Within HSE06 with spin–orbit coupling, the GaAs₁₋ₓSbₓ (x = 0.6875)/In₀.₂₅Al₀.₆₈₇₅Ga₀.₀₆₂₅As heterojunction grown on In₀.₂₃₂Ga₀.₇₆₈As(001) is found to have a conduction band offset (second layer relative to the first layer) of 0.0834 eV, a valence band offset (first layer relative to the second layer) of 1.11 eV, a calculated Eg(first layer) of 0.731 eV and a calculated Eg(second layer) of 1.93 eV.